Computed values

| crystal | symmetry | functional | result | observed |
|---|---|---|---|---|
| Zr(CO3)2 | #14 | r2SCAN+rVV10 | mass density 3.14 g/cc; E_compound − E_competing phases 23 meV atom⁻¹; atomization energy per atom 6.44 eV atom⁻¹ | - |
| CrNbO5 | #85 | r2SCAN+U+rVV10 | net magnetic moment μ 0.14 μ_B/atom | - |
| Mg2NiP2 | #12 | r2SCAN+rVV10 | cell volume per atom 15.3 Å³ per atom | - |
| MnSnO4 | #13 | r2SCAN+U+rVV10 | cell volume per atom 10.4 Å³ per atom | - |
| CuGa3O5 | #12 | r²SCAN | cell volume per atom 10.8 Å³ per atom | - |
| Sc5Ni2Sb | #140 | GGA-PBEsol | cell volume per atom 19.2 Å³ per atom | - |
| MnTiTe2 | #164 | r2SCAN+rVV10 | net magnetic moment μ 0.00 μ_B/atom | - |
| SrCO3 | #176 | r²SCAN | bulk elastic modulus 48 GPa | SrCO3 (strontianite (aragonite type), Pnma): bulk modulus 59 GPa (single crystal, 298 K, adiabatic, aggregate from single-crystal stiffnesses, Brillouin spectroscopy) |
| KSrMg2CoFe7O16 | P1 | HSE | cell volume per atom 12.4 Å³ per atom | - |
| AgZn5C3 | P1 | r²SCAN | cell volume per atom 13.4 Å³ per atom | - |
| LiMnP | #166 | r²SCAN | bulk elastic modulus 54 GPa | - |
| Ga2SiTe5 | P42/m | r2SCAN+rVV10 | formation enthalpy -0.25 eV atom⁻¹ | - |
| CmPS3 | #62 | r2SCAN+rVV10 | formation enthalpy -1.14 eV atom⁻¹ | - |
| AsTeCl | #216 | r2SCAN+rVV10 | mass density 4.72 g/cc; atomization energy per atom 2.63 eV atom⁻¹ | - |
| ordered BiTe0.5Se2.5 | #147 | r2SCAN+rVV10 | mass density 6.71 g/cc; E_compound − E_competing phases 14 meV atom⁻¹; atomization energy per atom 2.90 eV atom⁻¹ | - |
| Pb2ZrO5 | #14 | r2SCAN+rVV10 | mass density 8.60 g/cc; E_compound − E_competing phases 39 meV atom⁻¹; atomization energy per atom 5.41 eV atom⁻¹ | - |
| Y2Cr2S5 | #33 | r2SCAN+rVV10 | cell volume per atom 19.9 Å³ per atom | - |
| RuPoBr6 | #1 | r2SCAN+rVV10 | net magnetic moment μ 0.00 μ_B/atom | - |
| HfNb2O7 | #14 | r2SCAN+rVV10 | cell volume per atom 12.1 Å³ per atom | - |
| Ba2Sr2MnFeWSbO12 | #77 | r²SCAN | cell volume per atom 13.3 Å³ per atom | - |
| BaMg2Sc2N4 | C2/m | r²SCAN | mass density 4.20 g/cc; atomization energy per atom 5.01 eV atom⁻¹ | - |
| AgAlTi2O6 | #12 | r²SCAN | cell volume per atom 10.8 Å³ per atom | - |
| Al3C2N | #194 | r²SCAN | net magnetic moment μ 0.00 μ_B/atom | - |
| FeTi2O6 | #136 | r2SCAN+U | mass density 4.40 g/cc; E_compound − E_competing phases 92 meV atom⁻¹ | - |